Calculated properties

Li2Hg(HF2)F4 in C2/m | r2SCAN | magnetic moment: 0.00 μB per atom
Li4CoF6 in Cmcm, orthorhombic | r2SCAN+U | magnetic moment: 0.27 μB per atom
Ti3VSe6 in R-3, rhombohedral | r2SCAN | magnetic moment: 0.10 μB per atom
NbFe6Ge6 in P6/mmm, hexagonal | r2SCAN | magnetic moment: 0.00 μB per atom
KSrPuBr6 in P-31c | r2SCAN+rVV10 | magnetic moment: 0.56 μB per atom
BaCo6Ga12 in R-3m, rhombohedral | r2SCAN | magnetic moment: 0.00 μB per atom
Y8FeGa2 in C2/m | r2SCAN | magnetic moment: 0.18 μB per atom
LaRh2SnSb in P4/nmm, tetragonal | r2SCAN | magnetic moment: 0.00 μB per atom